Simulation summary

We ran HSE06 on SrZnSbF (P4/nmm) and found that its calculated electronic band gap is 0.56 eV.
We ran HSE06 on K4IBr2Cl (Imma) and found that its calculated electronic band gap is 5.19 eV.
We ran HSE06 on RbK2Gd(AsO4)2 (P-3m1) and found that its calculated electronic band gap is 5.75 eV.
When C10H8N6O7 (P-1) is calculated with HSE06, the calculated electronic band gap is 2.71 eV.
We ran r2SCAN on V3AsSe3 (P63/m) and found that its calculated electronic band gap is 0.00 eV.
We ran HSE06 on Sr3Ta6Si4O26 (P-62m) and found that its calculated electronic band gap is 4.75 eV.
When Cs3RbCo2Br8 (P-3m1) is calculated with HSE06, the calculated electronic band gap is 4.24 eV.
When CePuBr4 (P2/m) is calculated with HSE06, the calculated electronic band gap is 0.00 eV.
When La6Co2Sn (Immm) is calculated with r2SCAN, the calculated electronic band gap is 0.00 eV.
We ran GW (G₀W₀@r2SCAN) on MgFe2O4 (Cmcm) and found that its calculated electronic band gap is 2.05 eV.
We ran HSE06 on C14H19NO2 (P21) and found that its calculated electronic band gap is 4.50 eV.
We ran r2SCAN on CsEu2F8 (Cmmm) and found that its calculated electronic band gap is 0.00 eV.
We ran HSE06 on Zn3CrN4 (Pmn21) and found that its calculated electronic band gap is 2.12 eV.
When Tl2HgSnTe4 (I-42m) is calculated with HSE06, the calculated electronic band gap is 0.46 eV.
We ran HSE06 on Ba2Ni2US5 (C2/m) and found that its calculated electronic band gap is 1.12 eV.
We ran HSE06 on C10H6N2S3 (P21) and found that its calculated electronic band gap is 2.62 eV.
We ran HSE06 on WO3 (Pm) and found that its calculated electronic band gap is 4.04 eV. As measured, WO3 (phase not stated) has a band gap of 2.8 eV (orthorhombic).
We ran HSE06 on Rb2AgInCl6 double perovskite (Fm-3m) and found that its calculated electronic band gap is 2.33 eV.
When Cs3K2CeF9 (P-3m1) is calculated with HSE06, the calculated electronic band gap is 3.60 eV.
When TlSn2Cl5 (I4/mcm) is calculated with HSE06, the calculated electronic band gap is 3.75 eV.
When AmVS3 (Pnma) is calculated with HSE06, the calculated electronic band gap is 0.48 eV.
We ran HSE06 on RaBeH4 (Ama2) and found that its calculated electronic band gap is 4.73 eV.
When FePt2Cu2 (C2/m) is calculated with r2SCAN, the calculated electronic band gap is 0.00 eV.
When K2PtCl4 (P4/mmm) is calculated with HSE06, the calculated electronic band gap is 3.28 eV.
When Fr2CaI2Cl2 (I4/mmm) is calculated with r2SCAN+rVV10, the calculated electronic band gap is 4.73 eV.
When Ba2BiFeSe5 (Pnma) is calculated with HSE06, the calculated electronic band gap is 1.84 eV.
When Y5GaTe5 (C2/m) is calculated with HSE06, the calculated electronic band gap is 0.00 eV.
We ran HSE06 on BaNiRuAs2 (I-4m2) and found that its calculated electronic band gap is 0.00 eV.
When Zn2MnCl6 (C2/c) is calculated with HSE06, the calculated electronic band gap is 4.95 eV.
We ran HSE06 on AsSe2 (C2) and found that its calculated electronic band gap is 1.77 eV.
We ran r2SCAN+rVV10 on TlScSe2 (P63/mmc) and found that its calculated electronic band gap is 0.87 eV.
We ran HSE06 on Ca6HfS8 (Fm-3m) and found that its calculated electronic band gap is 3.29 eV.